Task: estimate the r²SCAN result for an O atom (bonded to 2 Ga; 3.94 Å from the defect) at interstitial H (charge +1; as a hydroxyl; nearest metals Zn at 2.3 Å, Zn at 2.4 Å, Ga at 2.4 Å, Ga at 2.5 Å and In at 3.0 Å) in amorphous InGaZnO_x (In/Ga/Zn molar ratio 2/3/1) (remark: such values missed their lab check; a learned potential made the glass).
Answer: nuclear quadrupole coupling constant C_Q of ¹⁷O -4.65 MHz and EFG asymmetry parameter η 0.65

Q: What does HSE06 on r²SCAN geometries give for an O atom (bonded to 1 Ga and 2 Zn; 3.08 Å from the defect) at an O vacancy with one H 2.9 Å away (charge -1; as H on metal; the missing O was bonded to 3 In; the metals nearest to the vacant site are In at 1.9 Å, In at 1.9 Å, In at 2.0 Å, Zn at 2.9 Å and Ga at 3.5 Å) in amorphous InGaZnO4 (cooled at 3 K/ps) (remark: such values missed their lab check; a learned potential made the glass; metals trap two of the electrons, and in HSE06 such forms are almost never as stable as charge +1; includes a lasting rearrangement of the glass)?
A: The nuclear quadrupole coupling constant C_Q of ¹⁷O is 5.23 MHz.

Task: estimate the LAK on r²SCAN geometries result for an O atom (bonded to 3 In; 3.18 Å from the defect) at an O vacancy holding two H (charge +2; as one H on metal and a hydroxyl; the missing O was bonded to 2 In and 2 Ga; nearest metals Ga at 2.0 Å, In at 2.3 Å, Ga at 2.3 Å, In at 3.0 Å and In at 3.3 Å) in amorphous In-Ga-O with In:Ga = 1:1 (remark: such values missed their lab check; a learned potential made the glass; the sign means little, as η is near 1).
Answer: nuclear quadrupole coupling constant C_Q of ¹⁷O 2.88 MHz

Q: What does r²SCAN give for an O atom (bonded to 4 Zn; 3.32 Å from the defect) at an O vacancy holding one H (charge -1; as H on metal; the missing O was bonded to 3 Zn; nearest metals Zn at 1.7 Å, Zn at 1.7 Å, Zn at 2.8 Å, Zn at 3.1 Å and In at 3.1 Å) in amorphous In-Zn-O with In:Zn = 1:2 (remark: such values missed their lab check; a learned potential made the glass; it may ionize in a larger cell; metals trap two of the electrons, and in HSE06 such forms are almost never as stable as charge +1; includes a lasting rearrangement of the glass)?
A: The nuclear quadrupole coupling constant C_Q of ¹⁷O is 2.13 MHz and the EFG asymmetry parameter η is 0.75.

Q: What does HSE06 on r²SCAN geometries give for an O atom (neighbours Ga at 1.84 Å (which has 4 O), Zn at 1.94 Å (4 O), Zn at 2.20 Å (5 O), Zn at 2.40 Å (5 O); 3.26 Å from the defect) at an O vacancy (charge +2; the missing O was bonded to 2 In and 2 Zn; nearest metals Zn at 2.4 Å, In at 2.6 Å, Zn at 2.6 Å, In at 2.7 Å and In at 3.3 Å) in amorphous InGaZnO_x (In/Ga/Zn molar ratio 5/1/3) (remark: such values missed their lab check; a learned potential made the glass; includes a lasting rearrangement of the glass)?
A: The nuclear quadrupole coupling constant C_Q of ¹⁷O is 3.18 MHz and the EFG asymmetry parameter η is 0.64.

Q: What does HSE06 on r²SCAN geometries give for an O atom (bonded to 3 In and 1 Ga; to 4 In and 1 Ga without the defect; 3.13 Å from the defect) at interstitial H (charge -1; as H on metal; nearest metals In at 1.8 Å, In at 1.9 Å, In at 2.9 Å, In at 3.0 Å and Ga at 3.7 Å) in amorphous In-Ga oxide (In:Ga = 2:1) (remark: such values missed their lab check; a learned potential made the glass; usually not the lowest form at this charge)?
A: The nuclear quadrupole coupling constant C_Q of ¹⁷O is 2.08 MHz.

Q: What does HSE06 on r²SCAN geometries give for an O atom (neighbours Ga at 1.88 Å (which has 4 O), Zn at 2.06 Å (4 O), Zn at 2.09 Å (4 O), In at 2.17 Å (5 O); 2.38 Å from the defect) at an O vacancy (charge +2; the missing O was bonded to 1 Ga and 3 Zn; nearest metals Zn at 2.2 Å, Ga at 2.3 Å, Zn at 2.5 Å, Zn at 2.6 Å and Ga at 3.1 Å) in amorphous InGaZnO_x (In/Ga/Zn molar ratio 1/3/6) (remark: such values missed their lab check; a learned potential made the glass; includes a lasting rearrangement of the glass)?
A: The nuclear quadrupole coupling constant C_Q of ¹⁷O is -2.23 MHz and the EFG asymmetry parameter η is 0.82.

Task: estimate the LAK on r²SCAN geometries result for an O atom (of a hydroxyl; neighbours Ga at 1.93 Å (which has 4 O), Ga at 1.98 Å (5 O); H at 1.003 Å; 1.0 Å from the defect) at interstitial H (charge +1; as a hydroxyl; nearest metals Ga at 2.3 Å, Ga at 2.4 Å, Ga at 2.7 Å, Ga at 3.0 Å and Ga at 3.0 Å) in amorphous InGaZnO_x (In/Ga/Zn molar ratio 1/4/1) (remark: such values missed their lab check; a learned potential made the glass).
Answer: nuclear quadrupole coupling constant C_Q of ¹⁷O 5.00 MHz and EFG asymmetry parameter η 0.62

Task: estimate the LAK on r²SCAN geometries result for an O atom (bonded to 2 In and 1 Ga; 3.26 Å from the defect) (the lower in coupling of 2 such) at two interstitial H from a split H2 (charge 0; as one H on metal and a hydroxyl; the metals nearest to either H are In at 1.9 Å, In at 2.4 Å, Ga at 2.4 Å, In at 2.5 Å and In at 2.9 Å) in amorphous In-Ga-O with In:Ga = 3:1 (remark: such values missed their lab check; a learned potential made the glass).
Answer: nuclear quadrupole coupling constant C_Q of ¹⁷O 3.68 MHz

Task: estimate the HSE06 on r²SCAN geometries result for an O atom (bonded to 1 In and 2 Ga; 3.55 Å from the defect) at interstitial H (charge +1; as a hydroxyl; nearest metals Ga at 2.4 Å, In at 2.8 Å, Ga at 2.8 Å, In at 3.0 Å and Ga at 3.1 Å) in amorphous In-Ga-O with In:Ga = 1:2 (remark: such values missed their lab check; a learned potential made the glass).
Answer: nuclear quadrupole coupling constant C_Q of ¹⁷O 5.64 MHz

Task: estimate the LAK on r²SCAN geometries result for an O atom (bonded to 3 Ga; 2.96 Å from the defect) at an O vacancy with one H 3.8 Å away (charge -1; as H on metal; the missing O was bonded to 2 Ga and 1 Zn; the metals nearest to the vacant site are Zn at 1.7 Å, Ga at 1.8 Å, Zn at 2.1 Å, Zn at 2.4 Å and Zn at 2.8 Å) in amorphous Ga-Zn-O with Ga:Zn = 1:2 (remark: such values missed their lab check; a learned potential made the glass; metals trap two of the electrons, and in HSE06 such forms are almost never as stable as charge +1).
Answer: nuclear quadrupole coupling constant C_Q of ¹⁷O 5.66 MHz

Q: What does LAK on r²SCAN geometries give for an O atom (bonded to 3 Ga; 2.70 Å from the defect) (the higher in coupling of 2 such) at interstitial H (charge -1; as H on metal; nearest metals Ga at 1.6 Å, Ga at 2.0 Å, Ga at 2.7 Å, Ga at 2.9 Å and Ga at 2.9 Å) in amorphous Ga2O3 (remark: such values missed their lab check; a learned potential made the glass; usually not the lowest form at this charge)?
A: The nuclear quadrupole coupling constant C_Q of ¹⁷O is 5.21 MHz.